First-principles data

When BrLi (rock salt, Fm-3m) is measured, the band gap is 7.6 eV (mostly low-temperature values). GW (G0W0@PBE) predicts that zinc-blende BrLi has a calculated electronic band gap of 7.55 eV. BLYP gives Sc2In2GaN5 (space group R3m) (+1.5% biaxial strain in the (0001) plane, other dimensions held) an effective mass of electrons of 0.15 mₑ.